According to RPBE//rev-vdW-DF2, I loss from cyclo[C(CH2CH3)(SiI)CHCHCHCH]* to the surface, giving cyclo[C(CH2CH3)(Si)CHCHCHCH]* + I*, on Ni/Si-terminated NiSi(111) (remark: not checked against measurements) has a ΔE of reaction with adsorbates at infinite separation of -0.70 eV.
According to PBE0-D3(BJ) on r²SCAN+rVV10 geometries, one NH3 molecule in borophosphosilicate glass (BPSG) with 3 B and 2 P atoms per 14 Si atoms (Si28B6P4O75 cell) (lowest-energy interstitial site of one cell, centre 2.2 Å from the nearest pristine host atom, shortest contact with the host N···B 1.69 Å) (remark: not checked against measurements; the glass is a bond-switching model; a structure isn't fully relaxed) has a gas insertion energy E_ins (w.r.t. the free gas, negative for binding) of -0.97 eV.
At the harmonic transition-state theory on optB88-vdW//rev-vdW-DF2 level, the reaction Rh(PF3)2* → Rh(PF3)* + PF3* on Rh(211) (remark: the same calculation in rev-vdW-DF2 missed its lab check on barriers; the saddle is mainly another motion than the bond's breaking) shows a 200 °C forward rate constant, log10(k/s⁻¹) of 11.3, a 300 °C forward rate constant, log10(k/s⁻¹) of 11.5, a 400 °C forward rate constant, log10(k/s⁻¹) of 11.6 and a log10 of the reverse reaction rate per site in s⁻¹ at unit coverages and 300 °C of 10.2.
According to RPBE, nitrogen at an interstitial site (N_i) in AuAl (#11) (cell_angle_beta 92) (remark: not checked against measurements) has a relative formation energy of N (most stable site = 0) under extreme Au-rich conditions, at which a native defect forms at no energy cost of 0.66 eV, a relative formation energy of N (most stable site = 0) under extreme Al-rich conditions, at which a native defect forms at no energy cost of 1.52 eV and a defect formation energy relative to the lowest-energy N site, with chemical potentials halfway between their extremes of 1.09 eV.
According to scalar-relativistic Hartree-Fock, a free pair of neutral cobalt and strontium atoms (lowest-lying state found, central collision (b = 0), energy in the centre-of-mass frame) (remark: not checked against measurements) has a r_min(E = 10 eV) of 1.673 Å, a r_min(E = 30 eV) of 1.309 Å, a r_min(E = 100 eV) of 1.018 Å, a r_min(E = 300 eV) of 0.803 Å, a r_min(E = 1000 eV) of 0.588 Å and a r_min(E = 3000 eV) of 0.4078 Å.
According to HSE06 on r²SCAN geometries, an O atom (bonded to 1 In and 3 Zn; 3.38 Å from the defect) at an O vacancy holding one H (charge +1; as H on metal; the missing O was bonded to 3 In; nearest metals In at 1.9 Å, In at 2.1 Å, In at 2.1 Å, Zn at 3.2 Å and Zn at 3.4 Å) in low-density amorphous structure of InGaZnO4 at 4.75 grams per cubic centimetre (remark: such values missed their lab check; a learned potential made the glass) has a C_Q (e²qQ/h) of ¹⁷O of -1.13 MHz.
At the r²SCAN on HSE06 geometries level, a defect pair of zinc at a substitutional site and oxygen at an interstitial site (Zn_Si–O_i) in diamond cubic silicon (#227) (charge -1, spin 1/2, about Cs symmetry, nucleus: Si with 3 Si at 2.33 to 2.36 Å and 1 Zn at 2.36 Å, 3.46 Å from the atom with the most spin) (remark: the isotropic part lacks core polarization) shows an isotropic HFCC of ²⁹Si of -122 MHz and an anisotropic HF interaction constant b for ²⁹Si (defined by A∥ = a + 2b) of -16.6 MHz.
At the LAK on r²SCAN geometries level, a Zn atom (bonded to 4 O; 3.05 Å from the defect) at interstitial H (charge +1; as a hydroxyl; nearest metals Zn at 2.5 Å, Zn at 2.6 Å, In at 2.8 Å, Zn at 2.9 Å and Zn at 3.0 Å) in a-InGaZnO (In:Ga:Zn = 2:1:2) (remark: such values missed their lab check; a learned potential made the glass) shows a ⁶⁷Zn quadrupolar coupling constant C_Q of 18.5 MHz.